a-ZrO2-coated a-Al2O3, O atom (bonded to 3 Al at 1.72 to 1.82 Å; 2.3 Å from the defect's centre; 2.6 Å into the amorphous Al2O3 from the interface) at an O vacancy (charge 0; 4.2 Å into the amorphous Al2O3 from the interface) in a stack by HSE (remark: one small model of the interface) => intrinsic-atomic-orbital (IAO) charge of O (ground state) -0.91 e
amorphous Al2O3 on amorphous InGaZn4O7, O atom (bonded to 1 H at 0.96 Å, 1 Zn at 2.00 Å and 1 In at 2.29 Å; bonded to the added H; 6.0 Å into the amorphous InGaZn4O7 from the interface) at Sn on Zn's site with added H (charge +3; 6.2 Å into the amorphous InGaZn4O7 from the interface) in a stack by HSE (remark: one small model of the interface; includes a wider rearrangement of the stack) => intrinsic-atomic-orbital (IAO) charge of O (ground state) -0.94 e
amorphous La2O3 on amorphous HfO2, O atom (bonded to 4 La at 2.25 to 3.14 Å; 6.3 Å from the defect's centre; 4.9 Å into the amorphous La2O3 from the other interface) at an O vacancy (charge +1; spin moment 1 μB; 3.5 Å into the amorphous La2O3 from the interface) in a stack by HSE (remark: one small model of the interface) => intrinsic-atomic-orbital (IAO) charge of O (ground state) -0.69 e
a-Al2O3-coated a-SiO2, O atom (bonded to 1 H at 0.96 Å, 1 Si at 1.71 Å and 1 Al at 1.83 Å; bonded to the added H; 0.4 Å into the amorphous Al2O3 from the interface) at an O vacancy with added 2 H (charge +2; 0.4 Å into the amorphous Al2O3 from the interface) in a stack by HSE (remark: one small model of the interface; includes a wider rearrangement of the stack) => intrinsic-atomic-orbital (IAO) charge of O (ground state) -0.76 e
SiO2 on 3C-SiC(001), O atom (bonded to 2 Si at 1.61 Å with an angle of 139°; 5.4 Å into the amorphous SiO2 from the interface) in a stack by HSE (remark: one small model of the interface) => intrinsic-atomic-orbital (IAO) charge of O (ground state) -0.94 e
SiO2/Si(001) under 1.5% biaxial compressive strain, O atom (bonded to 2 Si at 1.62 to 1.66 Å with an angle of 130°; 3.3 Å from the defect's centre; 0.8 Å into the amorphous SiO2 from the interface) at a Si dangling bond (backed by three Si) (charge 0; spin moment 1 μB; 0.9 Å into the Si from the interface) in a stack by HSE (remark: one small model of the interface) => intrinsic-atomic-orbital (IAO) charge of O (ground state) -0.89 e
orthorhombic Hf0.5Zr0.5O2(100) on amorphous SiO2, O atom (bonded to 1 H at 0.98 Å, 1 Si at 1.64 Å and 1 Hf at 2.30 Å; bonded to the added H; 0.7 Å into the amorphous SiO2 from the interface) at an O vacancy with added H (charge +3; 1.4 Å into the amorphous SiO2 from the interface) in a stack by HSE (remark: one small model of the interface; the alloy is an ordered stand-in; includes a wider rearrangement of the stack; atoms move off their sites; the passivant doesn't stay bonded at the defect) => intrinsic-atomic-orbital (IAO) charge of O (ground state) -0.78 e
amorphous HfO2 on amorphous Al2O3, O atom (bonded to 3 Al at 1.80 to 1.82 Å; 2.4 Å from the defect's centre; 3.9 Å into the amorphous Al2O3 from the other interface) at an O vacancy (charge 0; 5.1 Å into the amorphous Al2O3 from the interface) in a stack by HSE (remark: one small model of the interface) => intrinsic-atomic-orbital (IAO) charge of O (ground state) -0.90 e
HfO2 layer on the (001) surface of silicon, O atom (bonded to 3 Hf at 2.06 to 2.14 Å; 1.9 Å from the defect's centre; 6.9 Å into the amorphous HfO2 from the interface) at an O vacancy (charge +2; 6.6 Å into the amorphous HfO2 from the interface) in a stack by HSE (remark: one small model of the interface) => intrinsic-atomic-orbital (IAO) charge of O (ground state) -0.76 e